- RbLiZnO$_{2}$ [P3m1, trigonal]: HSE06 hybrid DFT calculated energy gap 3.24 eV
- W2HfMoS8 [P3m1]: PBEsol+DMFT maximum dynamically screened moment of a d shell in the paramagnetic state 0.043 μB, highest instantaneous on-site magnetic moment of the d electrons 1.736 μB, QP mass enhancement 1.002
- ScAl$_{3}$N$_{4}$ [Amm2, orthorhombic], at 5 GPa: HSE06 hybrid DFT calculated energy gap 4.12 eV
- Sr2PdPtPb6 [Amm2]: r2SCAN meta-GGA enthalpy of formation -0.47 eV/atom
- Ta$_{3}$Mo$_{2}$ [R$\bar{3}$m, rhombohedral]: r2SCAN meta-GGA D$_{calc}$ 14.41 g cm⁻³, ⟨d$_{NN}$⟩ 2.751 Å, length of lattice vector a 4.530 Å, length of lattice vector c 14.29 Å, mean bond length between the Ta site and its 14 nearest neighbours 2.990 Å
- V$_{2}$Pt [Fmmm, orthorhombic], on the lattice of V2Ni: PET-OMat-S (machine-learned potential) (remark: without LO-TO splitting) highest-frequency Γ mode without LO–TO splitting 376 cm-1
- ScPS2Se2 [C2]: DFT (PBEsol) (remark: doubtful) ⟨ε$_{∞}$⟩ 7.971, long-wavelength index of refraction (isotropic average) 2.823
- CsRb5Au2Br4 [C2/m], -0.5% biaxial strain in the (001) plane: r2SCAN+D4 (remark: without LO-TO splitting) highest-frequency Γ mode without LO–TO splitting 94 cm-1
- Nb$_{2}$Si$_{3}$C$_{5}$ [R3m, rhombohedral]: DFT (PBEsol) (remark: without LO-TO splitting) highest-frequency Γ mode without LO–TO splitting 829 cm-1
- RbNaO6 [C2/m]: DFT-LDA (remark: doubtful: it includes the strain energy of another functional's geometry) enthalpy of formation -0.85 eV/atom
- Ta$_{3}$In [P4/mmm, tetragonal], +2.4% biaxial strain in the (100) plane: HSE06 hybrid DFT volume per atom 19.2 Å^3/atom
- Ga$_{3}$BNSb$_{3}$ [Cm, monoclinic]: DFT (PBEsol) volume per atom 21.5 Å^3/atom